Calculated properties

rev-vdW-DF2 gives MoOBr$_{3}$* on Mo(111) (remark: this method missed its lab check on binding energies; some starts fell apart, so it may be short-lived) a free energy of adsorption with harmonic vibrational contributions at 200 °C and 10 Pa of -4.15 eV, a free energy of adsorption with harmonic vibrational contributions at 300 °C and 10 Pa of -3.84 eV and a free energy of adsorption with harmonic vibrational contributions at 400 °C and 10 Pa of -3.55 eV.

rev-vdW-DF2 predicts that SiH2I2 adsorbed on Ni/Si-terminated NiSi(111) (remark: this method missed its lab check on binding energies; some starts fell apart, so it may be short-lived) has a free energy of adsorption with harmonic vibrational contributions at 200 °C and 10 Pa of 0.60 eV, a free energy of adsorption with harmonic vibrational contributions at 300 °C and 10 Pa of 0.86 eV and a free energy of adsorption with harmonic vibrational contributions at 400 °C and 10 Pa of 1.11 eV.